Calculations on hexagonal zinc telluride in P6422 with PET-MAD-S 1.6 (machine-learned potential) yield a Voigt–Reuss–Hill shear modulus of 30.56 GPa, an E_VRH of 77.05 GPa, an energy relative to zinc blende of 164.7 meV per atom, a VRH Poisson's ratio of 0.261, a longitudinal acoustic velocity (polycrystalline average) of 3.910 km/s and an aggregate shear-wave velocity VS of 2.225 km/s. In experiments on ZnTe (F-43m), the shear modulus is 23 GPa (polycrystal, 298 K), the Young's modulus is 61.1 GPa, the Poisson's ratio is 0.3 and the longitudinal speed of sound is 3.8 km/s (298 K).
Calculations on triclinic sodium manganese dioxide in P-1 (ε_[001] = +0.5%, uniaxial) with GGA-PBE yield a largest O–ligand distance in the first coordination shell of 1.926 Å and a mean transverse normal strain of -0.109 %.